B2GP-PLYP-D3(BJ)//ωB97X-D3(BJ) predicts that gaseous Ta(NtBu)F (name: (tert-butylimido)fluorotantalum) has a triplet energy relative to the singlet (without ZPE) of 0.29 eV. PBE0-D3(BJ)//ωB97X-D3(BJ) gives gaseous WHCl4⁺ (singlet, cation of: tetrachlorohydridotungsten) a triplet energy relative to the singlet (without ZPE) of 0.69 eV. B2GP-PLYP-D3(BJ)//ωB97X-D3(BJ) gives gaseous Rh(PF3)2⁺ (singlet, cation of: bis(trifluorophosphine)rhodium) a triplet energy relative to the singlet (without ZPE) of 0.75 eV. ωB97M-V//ωB97X-D3(BJ) gives gaseous MoCp(CO)(NO) (name: carbonyl(cyclopentadienyl)(nitrosyl)molybdenum) a triplet energy relative to the singlet (without ZPE) of 0.20 eV. r²SCAN-D4//ωB97X-D3(BJ) predicts that gaseous Ta(NH2)4⁻ (singlet, anion of: tetraamidotantalum) (remark: the ion is at best metastable) has a triplet energy relative to the singlet (without ZPE) of 0.28 eV. B2GP-PLYP-D3(BJ)//ωB97X-D3(BJ) gives gaseous RuOF3⁻ (singlet, anion of: trifluorooxoruthenium) (remark: a ground state's spin is unsure) a triplet energy relative to the singlet (without ZPE) of 0.60 eV and an Eel(S = 2) − Eel(S = 0) of 0.36 eV. PBE0-D3(BJ)//ωB97X-D3(BJ) gives gaseous HfCp2Br⁻ (singlet, anion of: bromobis(cyclopentadienyl)hafnium) a triplet energy relative to the singlet (without ZPE) of 0.08 eV. B2GP-PLYP-D3(BJ)//ωB97X-D3(BJ) gives gaseous ZrEtCl2⁻ (singlet, rearranged, anion of: dichloro(ethyl)zirconium) (remark: a ground state's spin is unsure) a triplet energy relative to the singlet (without ZPE) of 0.16 eV.